cubic gallium antimonide (GaSb) (F-43m), slip by 1/2[1-10] on (110)
functional: r2SCAN
slip vector length: 4.336 Å

wurtzite GaN (P63mc), F on N's site next to Sn on Ga's site, charge +1, atom: F with 3 Ga at 2.01 to 2.08 Å and 2 N at 2.56 Å, part of the defect
functional: r2SCAN ΔSCF
remark: such values missed their lab check, which had only other elements
core-level F 1s binding-energy shift (relative to F on N's site at charge +2): -1.33 eV
initial-state part of the F 1s shift (relative to F on N's site at charge +2): -1.40 eV
final-state (screening) part of the F 1s shift (relative to F on N's site at charge +2): 0.07 eV

gaseous HfCpBr2, name: dibromo(cyclopentadienyl)hafnium
functional: ωB97X-D3(BJ)
Hirshfeld charge on the Hf atom: 0.42 e
Hirshfeld charge on the cyclopentadienyl ligand: 0.02 e
Hirshfeld charge on each Br atom: -0.22 e
Hirshfeld spin population on the Hf atom: 0.84
Hirshfeld spin population on the cyclopentadienyl ligand: 0.13
Hirshfeld spin population on each Br atom: 0.01

(0001) face of bare cobalt, ordered monolayer of the carboxylic acid C12H24O2 (R-COOH → RCOO* + ½ H2, R = undecyl), 3.81 molecules per nm², 1 per cell
functional: r2SCAN+rVV10 on rev-vdW-DF2 geometries
remark: not checked against measurements; uncertain by about 0.2 μB
change in the ferromagnetic slab's spin moment on coating: 0.3 μB per molecule

Mo segregated to the coincidence interface between Ru(0001) and O-terminated alpha-quartz SiO2(0001), one solute atom per 0.82 nm², matched at 13:4 surface cells, rotated by 13.9°, SiO2 strained by -0.9% and -0.9%
functional: RPBE
remark: the same calculation in r2SCAN missed its lab check; an idealized interface, with no sites tried inside the SiO2; the fracture surfaces are metastable; the bare oxygen-rich face may have a lower form
Rice-Wang change in the work of separation per solute atom (negative if embrittling) (solute on the Ru fracture surface): 0.70 eV

non-crystalline In-Zn oxide of metal composition In:Zn = 1:3, O atom (of those within 4 Å) whose 1s level changes most at an O vacancy (charge 0)
functional: r2SCAN with a full core hole
remark: such values missed their lab check; a learned potential made the glass; most sites may ionize in a larger cell; some sites aren't minima in HSE06; some sites include a lasting rearrangement of the glass
centroid of the O K-edge absorption (over 528 to 548 eV, with 1 eV broadening, calibrated to ZnO's measured peak, mean over the 8 sites where it's bonded to 1 In and 3 Zn): 538.43 eV
centroid of the O K-edge absorption (over 528 to 548 eV, with 1 eV broadening, calibrated to ZnO's measured peak, mean over the 3 sites where it's bonded to 4 Zn): 538.47 eV
shift of the onset of the O K-edge absorption (relative to the same atom without the defect, mean over 16 sites): -0.30 eV
shift of the onset of the O K-edge absorption (relative to the same atom without the defect, lowest of 16 sites): -0.87 eV
shift of the onset of the O K-edge absorption (relative to the same atom without the defect, highest of 16 sites): 0.01 eV
scatter (1σ) of the shift of the onset of the O K-edge absorption (over 16 sites): 0.23 eV

surface dissociation step AlHF* + * → AlH* + F* on Al/Rh-terminated RhAl(110)
functional: harmonic transition-state theory on optB88-vdW//rev-vdW-DF2
remark: the same calculation in rev-vdW-DF2 missed its lab check on barriers
log10 of the backward rate constant in s⁻¹ (300 °C, per site at unit coverages): 11.4

amorphous phase of In-Ga-Zn-O with 1:3:6 cation stoichiometry, Zn atom (bonded to 4 O; 3.56 Å from the defect) at an O vacancy (charge +2; the missing O was bonded to 2 Ga and 2 Zn; nearest metals Zn at 2.4 Å, Ga at 2.4 Å, Zn at 2.5 Å, Ga at 3.0 Å and Zn at 3.1 Å)
functional: r2SCAN
remark: such values missed their lab check; a learned potential made the glass; the sign means little, as η is near 1
quadrupole coupling C_Q of ⁶⁷Zn: 20.6 MHz
field-gradient asymmetry η: 0.95

surface reaction CoCl2* + H* ⟶ CoCl* + HCl* on the Al/Co-terminated CoAl(110) slab
functional: r2SCAN+rVV10//rev-vdW-DF2
remark: this method puts whole depositions too far uphill; the energy of spin polarization is rev-vdW-DF2's; the program warned about an electronic state; the slab's lower magnetic state isn't used
reaction energy (each species adsorbed separately): 1.89 eV

low-density non-crystalline InGaZnO4 (mass density 4.75 g/cm³), Ga atom (bonded to 4 O; 3.82 Å from the defect) at interstitial H (charge -1; as a hydroxyl; nearest metals Zn at 2.5 Å, In at 2.6 Å, Zn at 2.6 Å, In at 3.0 Å and Zn at 3.0 Å)
functional: LAK on r2SCAN geometries
remark: such values missed their lab check; a learned potential made the glass; it may ionize in a larger cell; metals trap two of the electrons, and in HSE06 such forms are almost never as stable as charge +1; the sign means little, as η is near 1
quadrupole coupling C_Q of ⁷¹Ga: 8.7 MHz

SiGe etching by aqueous HF2⁻ plus NH4⁺ (cluster Si(GeH3)(OH)2-GeH3, Si-Ge bond broken), 3 further explicit waters, etchant at 1 mol/L, its parts already together, associative path
functional: ωB97M-V/SMD//B3LYP-D4
remark: this method missed its lab check
electronic energy of the product complex relative to the separated reactants: -151.3 kJ/mol

polar orthorhombic (Pca21) ZrO2 with Ti on 6.25% of the cation sites, (111) film at +1% biaxial strain, one quasi-random Zr30Ti2O64 cell, single domain, axis 1 the long one and 3 along the polarization as counted from fluorite
functional: LDA
remark: not checked against measurements
piezoelectric constant d33,f of a clamped film (along its normal): -0.81 pm/V

amorphous HfO2 film on amorphous InGaZnO4, Hf atom (bonded to 5 O at 1.96 to 2.12 Å; 2.9 Å from the defect's centre; 2.2 Å into the amorphous HfO2 from the interface) at an O vacancy with added H (charge +3; 0.2 Å into the amorphous InGaZnO4 from the interface) in a stack
functional: HSE06
remark: one small model of the interface; includes a wider rearrangement of the stack; atoms move off their sites; the passivant doesn't stay bonded at the defect
intrinsic-atomic-orbital (IAO) charge of Hf (ground state): 1.56 e

the gas-phase ion-pair formation e⁻ + WOCl3 → WCl3⁺ + O⁻ + e⁻
functional: CCSD(T)//ωB97X-D3(BJ)
remark: not checked against measurements; some of this molecule's thresholds have a large triples correction; a ground state's spin is unsure
thermochemical threshold energy at 0 K: 13.92 eV

alpha-tin monoxide, Sc at the Sn position, in the growth that favours it most, with chemical potentials relative to the elements of -5.4 eV for Sc and 0 eV for Sn
functional: r2SCAN+rVV10 with HSE06 band edges
remark: an unsure finite-size correction; not checked against measurements
formation energy with Fermi level at valence band top (charge +1): 1.75 eV
formation energy with Fermi level in mid gap: 1.89 eV

O-doped InP (F-43m, 3.1×10²⁰ cm⁻³, 1.56% of P sites substituted), periodic array of neutral dopants, at the undoped r2SCAN+rVV10 lattice, no spin-orbit coupling
functional: TASK on r2SCAN geometries
remark: not checked against measurements; its carriers are neither clearly free nor bound
magnetic moment per dopant: 0.93 μB
magnetic moment on O: -0.04 μB
magnetic moment on O's neighbors: 0.12 μB